{"formula": "hydroxylated wz-ZnO(0001) with 5.6 bridging OH per nm²", "case": "reaction O-H* + GaCl3 → O-GaCl2* + HCl (first ligand exchange), 1.08 nm² cell", "xc": "r2SCAN+rVV10", "remark": "this method missed its lab check on barriers; the polar slab has an unscreened field; the saddle may be that of another motion", "forward barrier from an intermediate state [eV]": 1.99, "ETS relative to separated reactants [eV]": -1.95, "Ea,rev (from an intermediate) [eV]": 1.33, "maximum uphill energy along the full pathway through desorption, from any state to any later one [eV]": 2.50}
{"formula": "gas-phase dissociation RuCpEt(CO)⁺ → RuCp(CO)⁺ + C2H5", "xc": "ωB97M-V//ωB97X-D3(BJ)", "remark": "not checked against measurements", "0 K dissociation energy [eV]": 2.30}
{"formula": "clean Cu(111) surface", "case": "reaction [C6H6N]* + HfCp2Cl2 → Cl* + [C6H6N]Hf(C5H5)2Cl (HfCp2Cl2 = dichlorobis(cyclopentadienyl)hafnium) at a full inhibitor layer of aniline (bound by aniline → C6H6N* + ½ H2; 5.4 per nm²), 1.48 nm² cell", "xc": "optB88-vdW//r2SCAN+rVV10", "remark": "not checked against measurements; a higher saddle may lie on the way; a surface atom is drawn up, over an unknown barrier; an inhibitor lifts off the surface, over an unknown barrier; an unconfirmed saddle", "ETS relative to the separated reactants [eV]": 1.05, "reaction barrier from the adsorbed state [eV]": 1.66}
{"formula": "the gas-phase dissociative ionization e⁻ + GeMe(NH2) → GeMe + NH2⁺ + 2 e⁻", "xc": "r2SCAN-D4//ωB97X-D3(BJ)", "remark": "not checked against measurements", "thermochemical threshold at 0 K [eV]": 14.73}